Calculations on AgCuO4 (Amm2) with GGA-PBEsol yield a D(E) averaged from about 0.2 eV below to about 0.2 eV above E_F of 0.714 states/eV per atom. With GGA-PBEsol, we obtain for B32 NaTl (under biaxial strain of +2% in the (110) plane) a D(E) averaged from about 0.2 eV below to about 0.2 eV above E_F of 0.437 states/eV per atom and an average band velocity magnitude at E_F of 6.380 10⁵ m/s. With GGA-PBEsol, we obtain for TlGaSb2 (P4/mmm) a D(E) averaged from about 0.2 eV below to about 0.2 eV above E_F of 0.488 states/eV per atom. With GGA-PBE, we obtain for GeBi2Te4 (R-3m) (remark: doubtful) a D(E) averaged from about 0.2 eV below to about 0.2 eV above E_F of 0.277 states/eV per atom. With LDA, we obtain for Al3BN2As2 (Pmm2) a D(E) averaged from about 0.2 eV below to about 0.2 eV above E_F of 0.202 states/eV per atom. Calculations on fcc La with GGA-PBEsol yield a D(E) averaged from about 0.2 eV below to about 0.2 eV above E_F of 1.805 states/eV per atom, an arithmetic mean of the Voigt and Reuss shear moduli of 18.60 GPa, a Young's modulus E in the Hill approximation of 45.60 GPa, an elastic constant C11 of 44.41 GPa, an elastic constant C12 of 19.39 GPa and an elastic constant C44 of 24.27 GPa. Experiment gives it a C11 of 34.5 GPa (fcc, single crystal, 298 K, metastable fcc phase), a C12 of 20.4 GPa (fcc, single crystal, 298 K, metastable fcc phase) and a C44 of 18 GPa (fcc, single crystal, 298 K, metastable fcc phase). Experiment gives La (P63/mmc) a shear modulus of 15 GPa (298 K) and a Young's modulus of 37.7 GPa. With LDA, we obtain for YbSnWO6 (P4mm) (6 GPa) a D(E) averaged from about 0.2 eV below to about 0.2 eV above E_F of 0.686 states/eV per atom. Calculations on In2GaBi3 (Imm2) with PW91 (remark: doubtful) yield a D(E) averaged from about 0.2 eV below to about 0.2 eV above E_F of 0.092 states/eV per atom. Calculations on rocksalt ZrN with PBEsol+SOC yield a D(E) averaged from about 0.2 eV below to about 0.2 eV above E_F of 0.332 states/eV per atom and an average band velocity magnitude at E_F of 10.21 10⁵ m/s. Calculations on GaTaCSn (P3m1) (1.5 GPa) with PBE+rVV10L yield a D(E) averaged from about 0.2 eV below to about 0.2 eV above E_F of 0.484 states/eV per atom. Calculations on 2H-TaS2 (3 GPa) with PBE+rVV10L yield a D(E) averaged from about 0.2 eV below to about 0.2 eV above E_F of 0.749 states/eV per atom. Calculations on Ta4VCN4 (Cm) (ε = +3% along [001], all other strain components zero) with GGA-PBE yield a D(E) averaged from about 0.2 eV below to about 0.2 eV above E_F of 0.406 states/eV per atom, an energy difference ΔE with respect to the unstrained lattice of 15.01 meV per atom and a uniaxial stress (tension positive) of 15.14 GPa. With GGA-PBE, we obtain for GaSe (Fm-3m) a D(E) averaged from about 0.2 eV below to about 0.2 eV above E_F of 0.434 states/eV per atom. With BLYP, we obtain for rocksalt ScAs (Fm-3m) a D(E) averaged from about 0.2 eV below to about 0.2 eV above E_F of 0.127 states/eV per atom, an arithmetic mean of the Voigt and Reuss shear moduli of 51.30 GPa, a Young's modulus E in the Hill approximation of 126.3 GPa, an elastic constant C11 of 166.4 GPa, an elastic constant C12 of 34.27 GPa and an elastic constant C44 of 43.29 GPa. With GGA-PBE, we obtain for InBSb2 (R3m) (at 1 GPa) a D(E) averaged from about 0.2 eV below to about 0.2 eV above E_F of 0.218 states/eV per atom and an average band velocity magnitude at E_F of 4.587 10⁵ m/s. With GGA-PBEsol, we obtain for ordered Ta0.5Nb0.5Si0.75Ge0.25 (Pm) a D(E) averaged from about 0.2 eV below to about 0.2 eV above E_F of 0.397 states/eV per atom. With r²SCAN, we obtain for Ca3Ga (Fm-3m) a D(E) averaged from about 0.2 eV below to about 0.2 eV above E_F of 0.678 states/eV per atom and an average band velocity magnitude at E_F of 3.934 10⁵ m/s. With GGA-PBE, we obtain for Ti4PtSi3 (Pm) (uniaxial [001] strain of +3%) a D(E) averaged from about 0.2 eV below to about 0.2 eV above E_F of 0.823 states/eV per atom, an energy difference ΔE with respect to the unstrained lattice of 4.642 meV per atom and a uniaxial stress (tension positive) of 3.226 GPa. With RPBE, we obtain for AuZr2 (I4/mmm) a D(E) averaged from about 0.2 eV below to about 0.2 eV above E_F of 0.525 states/eV per atom and an average band velocity magnitude at E_F of 4.132 10⁵ m/s. Calculations on MnPd (R-3m) with GGA-PBE (remark: not the ground state) yield a D(E) averaged from about 0.2 eV below to about 0.2 eV above E_F of 0.717 states/eV per atom, an average band velocity magnitude at E_F of 4.902 10⁵ m/s, a spin polarisation in the vicinity of the Fermi level of -55.09 % and a largest local spin magnetic moment μ_spin of 3.767 μ_B. When MnPd (CuAuI type, P4/mmm) is measured, the ordered moment is 4.4 μB (for Mn, 298 K, neutron diffraction). Calculations on orthorhombic NiGe (Pnma) with TPSS yield a D(E) averaged from about 0.2 eV below to about 0.2 eV above E_F of 0.319 states/eV per atom. Calculations on Mg3Cu3Sb4 (P-43m) with LDA yield a D(E) averaged from about 0.2 eV below to about 0.2 eV above E_F of 0.420 states/eV per atom. Calculations on NaSrTa2O6 (Cmmm) (under biaxial strain of +2% in the (001) plane) with LAK yield a D(E) averaged from about 0.2 eV below to about 0.2 eV above E_F of 0.186 states/eV per atom, an energy difference ΔE with respect to the unstrained lattice of 8.157 meV per atom and a mean in-plane stress (negative in compression) of 5.865 GPa. With GGA-PBEsol, we obtain for an isolated sheet of MoPtS4 a D(E) averaged from about 0.2 eV below to about 0.2 eV above E_F of 0.525 states/eV per atom. With r²SCAN, we obtain for an isolated sheet of FeI2 (+2% equibiaxial in-plane strain) (remark: not the ground state) a D(E) averaged from about 0.2 eV below to about 0.2 eV above E_F of 1.039 states/eV per atom, a spin polarisation in the vicinity of the Fermi level of -100 %, a largest local spin magnetic moment μ_spin of 3.530 μ_B, an energy difference ΔE with respect to the unstrained lattice of 5.540 meV per atom and a mean normal membrane stress (tension positive) of 0.903 N/m. With GGA-PBEsol, we obtain for Ce2GaSb4As (I4mm) (under biaxial strain of -1.2% in the (001) plane) a D(E) averaged from about 0.2 eV below to about 0.2 eV above E_F of 0.917 states/eV per atom, an energy difference ΔE with respect to the unstrained lattice of 2.919 meV per atom and a mean in-plane stress (negative in compression) of -1.667 GPa. Calculations on Ag (R-3m) (4 GPa) with MS2 yield a D(E) averaged from about 0.2 eV below to about 0.2 eV above E_F of 0.275 states/eV per atom and an average band velocity magnitude at E_F of 12.99 10⁵ m/s. With SCAN, we obtain for Ag2CuAl (P3m1) (2.5 GPa) a D(E) averaged from about 0.2 eV below to about 0.2 eV above E_F of 0.199 states/eV per atom and an average band velocity magnitude at E_F of 10.31 10⁵ m/s. With GGA-PBE, we obtain for PtCoAl4 (I422) a D(E) averaged from about 0.2 eV below to about 0.2 eV above E_F of 0.553 states/eV per atom. With GGA-PBEsol, we obtain for Ga2NAs (P3m1) (+2.4% (0001) biaxial strain, out-of-plane dimension fixed) a D(E) averaged from about 0.2 eV below to about 0.2 eV above E_F of 0.141 states/eV per atom, an energy difference ΔE with respect to the unstrained lattice of 12.35 meV per atom and a mean in-plane stress (negative in compression) of 4.724 GPa. With r2SCAN+rVV10, we obtain for TaWS2Se2 (P-6m2) a D(E) averaged from about 0.2 eV below to about 0.2 eV above E_F of 0.415 states/eV per atom. Calculations on YAl2Si2 (P-3m1) with r²SCAN yield a D(E) averaged from about 0.2 eV below to about 0.2 eV above E_F of 0.307 states/eV per atom and a melting point of 1220 K.